Compound, System, Theory, Remark, Total energy of the corresponding bulk phase relative to the bulk m-phase (P21/c) [meV per cation]
freestanding (110)-oriented nonpolar Pbcn ZrO2 thin film with a thickness of 4 cation layers, "Miller indices referred to a 5.0 × 5.6 × 5.2 Å cell, 3 H2O adsorbed per 39 Å² surface cell on each side", LDA on r²SCAN+rVV10 geometries, not checked against measurements, 198.1
a free-standing (101) film of 8 cation layers cut from polar orthorhombic (Pca21) Hf0.5Zr0.5O2, "polar axis c, Hf and Zr in alternate planes, with 1 × (O replaced by NH) on each face per 37 Å² cell", r²SCAN on r²SCAN+rVV10 geometries, not checked against measurements, 54.6
"free-standing HfO2 slab (parent phase: tetragonal P42/nmc, orientation: (100), cation layers: 8)", "indexed using lattice constants 3.6 × 3.6 × 5.2 Å, O-to-N exchange, 1 × (3 O out, 2 N in) per face per lateral cell of 37 Å²", PBEsol on r²SCAN+rVV10 geometries, not checked against measurements, 134.8